Simulation summary

crystal	space group	case	functional	result
tetragonal HfGeSi4N8	I-4, #82	-	GFN1-xTB (tight binding)	elastic Debye temperature θD 520.3 K
rhombohedral ZrHf2S6	R-3, #148	2D slab, 1 ML	LAK	valence band maximum below the vacuum level 6.8 eV
orthorhombic FeCo	Cmmm, #65	(100) slab, 8.3 Å slab	r2SCAN meta-GGA	D(E) averaged from about 0.2 eV below to about 0.2 eV above EF 0.613 states/eV per atom; spin polarization ratio near the Fermi energy -51.72 %; largest single-site spin moment (m_max) 3.120 μB
orthorhombic TiZrGe2Si2	F222, #22	-	DFT-LDA	D(E) averaged from about 0.4 eV below to about 0.4 eV above EF 0.377 states/eV per atom